| formula | system | method | remark | bond length O-H [Å] | bond length O-Al (to the adsorbate) [Å] | hydrogen-bond length from H to its acceptor (accepted from O) [Å] |
|---|---|---|---|---|---|---|
| low-cristobalite SiO₂ (101) facet terminated by single silanols at 4.9/nm² | surface O atom (bonded to H, and to Al of the adsorbate; accepting an H bond from O; 1.1 Å above the adsorbate-free surface's top heavy atom) beside reacted AlCl (turned into AlClHO (with OH from the slab, on O and Si)), adsorbate coverage of 0.61 per nm² | r2SCAN+rVV10 | other products may be lower | 0.96 | 1.73 | 1.61 |